DFT results

Compound, System, Functional, Mean Born effective charge of N (perpendicular to c) [e], Mean Born effective charge of N (along c) [e]
"AlN (wurtzite), Sr content 12.5% and Sn content 12.5% of cation sites", "fully relaxed, single Al36Sr6Sn6N48 SQS", r2SCAN+rVV10, -2.63, -2.72
wz-Al0.75Sc0.25N with a cation-site Ga concentration of 16.7%, "(0001) film, -2% biaxial strain, one Al28Sc12Ga8N48 SQS", r2SCAN+rVV10, -2.71, -2.83
"AlN (wurtzite), Mg content 8.33% and Zr content 8.33% of cation sites", "(0001) film, -1% biaxial strain, one Al40Mg4Zr4N48 SQS", r2SCAN+rVV10, -2.61, -2.78
"AlN (wurtzite), Zn content 16.7% and Ti content 16.7% of cation sites", "(0001) film, 0% biaxial strain, one Al32Zn8Ti8N48 SQS", r2SCAN+rVV10, -2.67, -2.85